First-principles data

Task: estimate the PBEsol on r2SCAN+rVV10 geometries result for a rutile-based superlattice of TiO2 and HfO2 layered parallel to the (001) plane (1 and 1 cation planes in turn, stress-free, space group Cmm2, the ideal rutile cell's axes a ≤ b) (remark: not checked against measurements).
Answer: mean Born effective charge Z*aa of Hf 6.05 e, avg. Hf Born effective charge (BEC, bb component) 6.05 e, mean Born effective charge Z*cc of Hf 6.20 e, mean Born effective charge Z*aa of Ti 5.34 e, avg. Ti Born effective charge (BEC, bb component) 5.34 e and mean Born effective charge Z*cc of Ti 6.05 e

Task: estimate the PBEsol on r2SCAN+rVV10 geometries result for perovskite-type SrHfO3 in which magnesium replaces 1 of the hafnium atoms and lanthanum replaces 2 of the strontium atoms in 8 formula units (lowest-energy configuration found, zero stress, space group P1, pseudocubic axes with a ≤ b ≤ c) (remark: not checked against measurements).
Answer: mean Born effective charge Z*aa of Hf 5.49 e, avg. Hf Born effective charge (BEC, bb component) 5.53 e, mean Born effective charge Z*cc of Hf 5.49 e, mean Born effective charge Z*aa of Mg 2.36 e, avg. Mg Born effective charge (BEC, bb component) 2.26 e and mean Born effective charge Z*cc of Mg 2.34 e

Q: What does PBEsol on r2SCAN+rVV10 geometries give for perovskite (SrTiO3)_8 containing 4 substitutional Hf at Ti positions (stress-free SQS, single configuration, sp. gr. Cc, pseudocubic c ≥ b ≥ a) (remark: not checked against measurements)?
A: The mean Born effective charge Z*aa of Hf is 6.10 e, the avg. Hf Born effective charge (BEC, bb component) is 6.09 e, the mean Born effective charge Z*cc of Hf is 6.09 e, the mean Born effective charge Z*aa of O is -2.90 e, the avg. O Born effective charge (BEC, bb component) is -2.89 e and the mean Born effective charge Z*cc of O is -2.89 e.